Calculated properties

At the GGA-PBEsol level, FrCs3H4O4 [P1] shows a bulk modulus of 24 GPa.
According to r2SCAN+rVV10, a phosphorus atom occupying a sulfur lattice site (PS) (2-fold site) in PtGeS2Se [C2/m] (x_P = 12.5%) has a lattice constant a of 14.36 Å, a lattice constant b of 3.542 Å, a lattice constant c of 9.391 Å, a mean distance from the doped site to its 2 nearest neighbours of 2.314 Å and a change in volume per atom of -0.240 %.